Simulation summary

Task: estimate the PET-MAD-S 1.6 (machine-learned potential) result for Sr2Mg2Zn2Si3Ge (No. 5).
Answer: lowest zone-centre optic mode frequency (negative when imaginary) 88.37 cm-1

Task: estimate the r2SCAN+D3(BJ)-ATM result for FrRbK2OCl2 (No. 107).
Answer: lowest zone-centre optic mode frequency (negative when imaginary) 33.47 cm-1, one-third of the trace of the high-frequency dielectric tensor 2.616 and zero-frequency electronic refractive index (directional average) 1.617

Task: estimate the BLYP+D3(BJ) result for cinnabar-type HgO (biaxially strained by +4.5% in the (11-20) plane, cell otherwise fixed).
Answer: lowest zone-centre optic mode frequency (negative when imaginary) 29.45 cm-1

Q: What does HSE give for CdZn2WAs4 (No. 121)?
A: The lowest zone-centre optic mode frequency (negative when imaginary) is 45.36 cm-1.

Q: What does PET-OMAD-S (machine-learned potential) give for AuAlSe2 (No. 122)?
A: The lowest zone-centre optic mode frequency (negative when imaginary) is -34.06 cm-1.

Task: estimate the GGA-PBEsol result for ZrWN (No. 157).
Answer: lowest zone-centre optic mode frequency (negative when imaginary) 124.6 cm-1, ρab (phonon-limited, 300 K) 37.09 μΩ·cm, c-axis ρe-ph at room temperature 26.08 μΩ·cm, electron-phonon coupling parameter 0.341 and mean free path of electrons at room temperature 5.880 nm

Task: estimate the PET-OMat-S (machine-learned potential) result for Fe2Co (No. 164) (biaxially strained by +1.5% in the (0001) plane).
Answer: lowest zone-centre optic mode frequency (negative when imaginary) 182.1 cm-1

Task: estimate the GGA-PBEsol result for Ru5Cu (No. 187).
Answer: lowest zone-centre optic mode frequency (negative when imaginary) 77.94 cm-1, ρab (phonon-limited, 300 K) 9.383 μΩ·cm, c-axis ρe-ph at room temperature 20.08 μΩ·cm, electron-phonon coupling parameter 0.442 and mean free path of electrons at room temperature 5.971 nm